{"compound": "step Ir(CH₃NC(CH₃)NCH₂)* → Ir* + CH₃NC(CH₃)NCH₂* on the Al/Ir-terminated IrAl(110) surface", "method": "optB88-vdW//rev-vdW-DF2", "remark": "the same calculation in rev-vdW-DF2 missed its lab check; the barrier may be too low, as DFT didn't follow the whole path", "activation barrier relative to the adsorbed reactant [eV]": 0.91}
{"compound": "Si(100)-(2×1):H with one H on each dimer atom", "system": "etch step (*Ge)(*Si)(*SiH)SiH + HCl(g) → (*Si)(*SiH)SiHCl + *GeH (HCl breaking the Si-Ge back bond; Ge in place of one of the site's Si neighbours), 1.18 nm² cell", "method": "RPBE//r2SCAN+rVV10", "remark": "not checked against measurements", "binding energy of the reactant on the surface before reaction (negative if bound) [eV]": 0.14, "E(product) − E(separated reactants) [eV]": 0.37}